Simulation summary

- bare monoclinic HfO2(-111), surface O atom (bonded to H and 2 Hf; 0.1 Å above the adsorbate-free surface's top heavy atom) beside reacted H2Se (split into HSe (on Hf) and H (on O)), coverage 0.76 per nm²: r²SCAN+rVV10 (remark: other products may be lower) bond length O-H 0.96 Å, shortest bond length O-Hf 2.17 Å, longest bond length O-Hf 2.18 Å
- hydroxyl-terminated wurtzite ZnO(0001) with bridging OH at a surface density of 5.6 nm⁻², surface O atom (bonded to H and Zn, and to Ga of the adsorbate; 0.5 Å above the adsorbate-free surface's top heavy atom) beside the adsorbed product of the step O-GaMe2* + H2O → O-GaMe(OH)* + CH4 (earlier: GaMe3 binds at O-H and loses Me as CH4), coverage 0.92 per nm²: r²SCAN+rVV10 (remark: the slab has an unscreened polarization field; the product may have lower forms) bond length O-H 0.96 Å, bond length O-Zn 2.01 Å, bond length O-Ga (to the adsorbate) 1.95 Å
- α-cristobalite SiO2(101) surface with 4.9 single silanol groups per nm², surface O atom (bonded to H and Si, and to Mn of the adsorbate; donating an H bond to O; 0.1 Å above the adsorbate-free surface's top heavy atom) beside the adsorbed product of the step O-Mn(EtCp)* + HCOOH → O-Mn(O2CH)* + EtCpH (earlier: Mn(EtCp)2 binds at O-H and loses EtCp as EtCpH), coverage 0.61 per nm²: r²SCAN+rVV10 (remark: the product may have lower forms) bond length O-H 1.04 Å, bond length O-Si 1.62 Å, bond length O-Mn (to the adsorbate) 2.28 Å, hydrogen-bond length from H to its acceptor (donated to O) 1.47 Å
- hydroxylated monoclinic ZrO2(001), with 7.5 bridging OH per nm², surface O atom (bonded to H and 2 Zr, and to Zr of the adsorbate; level with the adsorbate-free surface's top heavy atom) beside the adsorbed product of the step O-H* + Zr(NMe2)4 → O-Zr(NMe2)3* + HNMe2, coverage 0.93 per nm²: r²SCAN+rVV10 (remark: the product may have lower forms) bond length O-H 0.96 Å, shortest bond length O-Zr 2.18 Å, longest bond length O-Zr 2.38 Å, bond length O-Zr (to the adsorbate) 2.23 Å